We ran DFT-r2SCAN on an In atom (neighbours O at 2.00, 2.06, 2.12 and 2.12 Å; nearest metal Ga at 3.11 Å; 4.31 Å from the defect) at an O vacancy (charge +1; the missing O was bonded to 2 In and 2 Zn; nearest metals In at 2.2 Å, Zn at 2.4 Å, In at 2.5 Å, Zn at 2.6 Å and Ga at 3.7 Å) in low-density amorphous InGaZnO$_4$ (5.24 g/cm³) (remark: not checked against measurements; a learned potential made the glass; this method's Ga and In couplings were 30 to 70% too small in two measured radicals; the isotropic part lacks core polarization; this form is never the stable one in HSE06) and found that its isotropic part of the ¹¹⁵In hyperfine tensor is 85.7 MHz, its ¹¹⁵In hyperfine coupling tensor principal component (smallest in magnitude) is 82.7 MHz, its intermediate-magnitude principal value of the ¹¹⁵In hyperfine tensor is 82.9 MHz and its principal ¹¹⁵In hyperfine coupling constant of greatest magnitude is 91.6 MHz.